Crystal & Case & Method & Remark & Change in the electrostatic potential step (vacuum above minus below) [mV] & Switchable 2D polarization (half the magnitude of the change in the vertical dipole per area) [pC/m] \\
\hline
bilayer α-In$_2$Se$_3$-type In$_2$Te$_3$ with neither fourfold side at the interface, sliding from AbBcA BaCcB to AbBcA CbAaC stacking & sites lettered from the bottom, anions in capitals & HSE06-D3(BJ) on r2SCAN+rVV10 geometries & not checked against measurements; a layer's own planes slip at some shifts, so it may keep its form only by symmetry & -94.0 & 0.416 \\
ZrSSe(Se-Zr-S)/ZrSe$_2$ on sliding AbC AbC → AbC BcA, ZrSSe on top and its atoms listed from the bottom & sites lettered from the bottom, anions in capitals, strained to a common lattice & HSE06-D3(BJ) on r2SCAN+rVV10 geometries & not checked against measurements & -0.1 & 0.001 \\